DFT results

Compound & Method & Insertion barrier [kJ/mol] & Reaction energy [kJ/mol] & Singlet-triplet gap of the attacker [kJ/mol] \\
\hline
the insertion of Ga(PH2) into H3Si-GeH3 & CCSD(T) at the basis limit & 83.91 & -82.73 & 199.41 \\
reaction in which SiH(OH) inserts into the bond between H3C and SiH3 & OrbMol (a learned potential, on PBE0 structures) & 85.09 & -164.65 & 178.46 \\